Simulation summary

We ran PBEsol on HSE06 geometries on substitutional Cd (Cd_Si) in Si (charge +1, spin 3/2, about Td symmetry, nucleus: Si with 4 Si at 2.35 to 2.36 Å, 5.97 Å from the atom with the most spin, mean of 12 alike) (remark: the isotropic part lacks core polarization) and found that its ²⁹Si a_iso is -3.97 MHz and its A_dip(²⁹Si) (A∥ = A_iso + 2A_dip) is -1.44 MHz.